Experimentally, Al2Au (Fm-3m) has a formation enthalpy of -30.2 kcal/mol (298 K). Calculations on Al2Au (space group Fm-3m) with optB86b-vdW on r²SCAN geometries yield a formation energy of -0.44 eV/atom.
As measured, NiSi2 (Fm-3m) has a formation enthalpy of -92.9 kJ/mol (298 K). Calculations on NiSi2 (space group Fm-3m) with r²SCAN+rVV10 on rescaled r²SCAN geometries yield a formation energy of -0.36 eV/atom.